Computed values

rhombohedral Zn2CdMg2O5 (R-3m, No. 166) by BEEF-vdW -> harmonic average of the effective mass of holes over crystal directions 1.288 m_e
tetragonal Cu2SrO4 (I4_1/a, No. 88) by r²SCAN (remark: doubtful) -> harmonic average of the effective mass of holes over crystal directions 8.523 m_e
triclinic In2MgSeS2Te (P1, No. 1) by GGA-PBEsol -> harmonic average of the effective mass of holes over crystal directions 0.306 m_e, G_VRH 14.47 GPa, VRH-averaged elastic modulus E 37.29 GPa, VRH Poisson's ratio 0.289, vL (polycrystal) 3.317 km/s
orthorhombic GeSSe (I2_12_12_1, No. 24) by r²SCAN (remark: doubtful) -> harmonic average of the effective mass of holes over crystal directions 1.313 m_e
monoclinic Cd3ZnMg2Se3Te3 (Cm, No. 8) by rMS-RPBEl -> harmonic average of the effective mass of holes over crystal directions 0.270 m_e, energy relative to the composition-weighted average of MgCdSeTe and ZnCdSeTe in their R3m forms 0.482 meV per atom
cubic ZrK2TeO6 (Fm-3m, No. 225) by LDA+U (remark: doubtful) -> harmonic average of the effective mass of holes over crystal directions 1.380 m_e
monoclinic ZnCaTeO5 (C2/c, No. 15) by GGA-PBEsol -> harmonic average of the effective mass of holes over crystal directions 1.912 m_e
rhombohedral Zn6SeTe5 (R3, No. 146) by PBEsol+D3(BJ) -> harmonic average of the effective mass of holes over crystal directions 0.215 m_e
rhombohedral AlScO3 (R-3c, No. 167) by GGA-PBEsol -> harmonic average of the effective mass of holes over crystal directions 0.924 m_e
orthorhombic SnNa2Br4 (Cmmm, No. 65) by MS1 (remark: doubtful) -> harmonic average of the effective mass of holes over crystal directions 1.569 m_e
cubic ZrZn2O4 (Fd-3m, No. 227) by r²SCAN+rVV10 (remark: doubtful) -> harmonic average of the effective mass of holes over crystal directions 1.266 m_e
triclinic NaHHfF6 (P1, No. 1) by HSE (remark: doubtful) -> harmonic average of the effective mass of holes over crystal directions 6.801 m_e
rhombohedral CoKTe2 (R3m, No. 160) by mBEEF (remark: doubtful) -> harmonic average of the effective mass of holes over crystal directions 0.429 m_e
orthorhombic InMg2KSe2S2 (Fmm2, No. 42) by r²SCAN (remark: doubtful) -> harmonic average of the effective mass of holes over crystal directions 1.195 m_e
triclinic GaAl3Mg4As4O4 (P1, No. 1) by optPBE-vdW -> harmonic average of the effective mass of holes over crystal directions 1.245 m_e, energy relative to the composition-weighted average of MgGaAsO and MgAlAsO in their Pca21 forms 0.449 meV per atom
orthorhombic Ba3SiO (Imma, No. 74) by r²SCAN (remark: doubtful: the gap is so narrow that the bands may be inverted) -> harmonic average of the effective mass of holes over crystal directions 0.210 m_e